Computed values

Crystal, Space group, System, Theory, Remark, V/N [A^3/atom]
La3O, "P6_322, No. 182", -, optPBE-vdW, -, 28
Ba2MnSe4, "Fmmm, No. 69", uniaxially strained by -1% along [100], PET-OMat-S (machine-learned potential), not the ground state, 29